Calculated properties

compound  symmetry  case  method  remark  result
trigonal VWS2Se2  #156  -  PBE+D3(BJ)  -  density of states within about 0.2 eV of the Fermi level 0.256 states/eV per atom; spin polarisation near the Fermi level -42.41 %; largest spin moment on one atom 0.757 μB
TaWS2Se2  -  free-standing 2D crystal, -0.8% uniaxial strain in its plane, at right angles to a shortest lattice vector  PBE+SOC  -  density of states within about 0.2 eV of the Fermi level 0.471 states/eV per atom
monoclinic CoNi3Ge4  #6  -2% uniaxial strain along [001]  GGA-PBEsol  -  density of states within about 0.2 eV of the Fermi level 0.336 states/eV per atom; energy relative to the unstrained cell 2.112 meV/atom; uniaxial stress, positive in tension -2.537 GPa
monoclinic SrZrC2I2  #8  -  PBE+D3(BJ)  -  density of states within about 0.2 eV of the Fermi level 0.352 states/eV per atom
hexagonal dicobalt germanide  #194  at 4.5 GPa  r²SCAN  -  density of states within about 0.2 eV of the Fermi level 0.874 states/eV per atom
orthorhombic PtGe4  #68  -  rev-vdW-DF2  -  density of states within about 0.2 eV of the Fermi level 0.271 states/eV per atom
orthorhombic Ta3Al5  #47  +1% biaxial strain in the (001) plane  GGA-PBEsol  -  density of states within about 0.2 eV of the Fermi level 0.534 states/eV per atom
rhombohedral BAlSb2  #160  -  GGA-PBEsol  -  density of states within about 0.2 eV of the Fermi level 0.072 states/eV per atom
stumpflite (PtSb)  -  -  LAK  -  density of states within about 0.2 eV of the Fermi level 0.413 states/eV per atom; mean Fermi velocity 8.125 10⁵ m/s
rock-salt HfC  Fm-3m  at 20 GPa  GGA-PBE  -  density of states within about 0.2 eV of the Fermi level 0.140 states/eV per atom; Drude plasma energy (mean over directions) 3.568 eV; resistivity times mean free path, ρλ (mean over directions) 27.63 10⁻¹⁶ Ω m²
monoclinic Ti2IrCu  #11  -  LDA  -  density of states within about 0.2 eV of the Fermi level 0.895 states/eV per atom
orthorhombic Ni2CuSn  #40  +2.4% biaxial strain in the (001) plane  GGA-PBEsol  -  density of states within about 0.2 eV of the Fermi level 0.604 states/eV per atom; energy relative to the unstrained cell 11.85 meV/atom; mean in-plane stress, positive in tension 6.141 GPa
monoclinic Cd2Cu2S3Se  #8  -  GGA-PBEsol  -  density of states within about 0.2 eV of the Fermi level 0.515 states/eV per atom
rhombohedral MgSnSb2  #160  -  LDA+SOC  doubtful  density of states within about 0.2 eV of the Fermi level 0.162 states/eV per atom
NbMo3C2N2  P3m1  -  r²SCAN  -  density of states within about 0.2 eV of the Fermi level 0.308 states/eV per atom
rhombohedral Sc2TaNbSe6  #146  +3% biaxial strain in the (0001) plane, other dimensions held  GGA-PBE  -  density of states within about 0.2 eV of the Fermi level 0.585 states/eV per atom; energy relative to the unstrained cell 15.33 meV/atom; mean in-plane stress, positive in tension 3.411 GPa
trigonal B3AlN2As2  #156  -  GFN1-xTB (tight binding)  -  density of states within about 0.2 eV of the Fermi level 0.052 states/eV per atom; elastic constant C11 127.7 GPa; elastic constant C12 283.9 GPa; elastic constant C13 68.06 GPa; elastic constant C33 422.6 GPa; elastic constant C44 53.38 GPa
tetragonal PbSi4Ge5  #119  +1% biaxial strain in the (001) plane  revTPSS  -  density of states within about 0.2 eV of the Fermi level 0.051 states/eV per atom
tetragonal molybdenum disilicide  -  +1.2% uniaxial strain along [001]  GGA-PBE  -  density of states within about 0.2 eV of the Fermi level 0.094 states/eV per atom; energy relative to the unstrained cell 2.608 meV/atom; uniaxial stress, positive in tension 5.244 GPa
monoclinic rhodium silicide (RhSi)  #14  -3.6% uniaxial strain along [001], other dimensions held  optB86b-vdW  doubtful: the average over energy may be far from the value at the Fermi level itself, and can even change the other way  density of states within about 0.2 eV of the Fermi level 0.079 states/eV per atom
orthorhombic CaSrCuO3  #44  -  PBE+rVV10L  -  density of states within about 0.2 eV of the Fermi level 0.115 states/eV per atom
Hf3NbN4  P4/mmm  -  r2SCAN+rVV10  -  density of states within about 0.2 eV of the Fermi level 0.331 states/eV per atom
hexagonal Ni2NBr  #187  at 10 GPa  LDA  -  density of states within about 0.2 eV of the Fermi level 1.037 states/eV per atom; mean Fermi velocity 2.244 10⁵ m/s; largest spin moment on one atom 0.000 μB
Ca2P  R-3m  -  PBE+D3(BJ)  -  density of states within about 0.2 eV of the Fermi level 0.682 states/eV per atom; mean Fermi velocity 2.769 10⁵ m/s; Drude plasma energy (mean over directions) 2.221 eV; Drude plasma energy (in the basal plane) 2.384 eV; Drude plasma energy (along c) 1.854 eV; resistivity times mean free path, ρλ (mean over directions) 31.69 10⁻¹⁶ Ω m²
monoclinic TaPtSe4  #10  -  rev-vdW-DF2  -  density of states within about 0.2 eV of the Fermi level 0.567 states/eV per atom
MoReS4  -  free-standing 2D crystal  GGA-PBE  -  density of states within about 0.2 eV of the Fermi level 0.484 states/eV per atom
ZrSnTe4  -  sheet  r²SCAN  -  density of states within about 0.2 eV of the Fermi level 0.254 states/eV per atom
trigonal TiMoN2  #164  -  GGA-PBEsol  doubtful  density of states within about 0.2 eV of the Fermi level 0.261 states/eV per atom
orthorhombic SrCaRu2O6  #38  -3% uniaxial strain along [010], other dimensions held  GGA-PBE  -  density of states within about 0.2 eV of the Fermi level 0.704 states/eV per atom
cubic Li2CdGe  #225  -  GGA-PBEsol  -  density of states within about 0.2 eV of the Fermi level 0.327 states/eV per atom
tetragonal strontium iron niobate (Sr2FeNbO6)  #123  -  r²SCAN  not the ground state  density of states within about 0.2 eV of the Fermi level 0.123 states/eV per atom; spin polarisation near the Fermi level -40.52 %; largest spin moment on one atom 3.796 μB
tetragonal vanadium dioxide (VO2)  #141  -  GGA-PBEsol  -  density of states within about 0.2 eV of the Fermi level 0.627 states/eV per atom; spin polarisation near the Fermi level 94.84 %; largest spin moment on one atom 1.049 μB